## otherwise uncovered germanium (001) surface with 2×1 periodicity, reaction CH3* → CH2* + H* (decomposition of an adsorbed fragment; the group's H moves to a surface Ge atom that is bonded to its site, and its C atom bonds to a surface Ge atom that is bonded to its site) at neighbouring atoms of two dimers in one row (Ge-CH3 and Ge-H), in-plane supercell area 2.56 nm²
r²SCAN+rVV10 results
transition-state interatomic distance of the H–Ge bond made in the reaction: 1.62 Å
transition-state interatomic distance of the C–Ge bond made in the reaction: 2.38 Å
d(C–H) at the TS (bond cleaved): 1.67 Å
lower bound on the imaginary mode frequency at the first-order saddle point: 937 cm^-1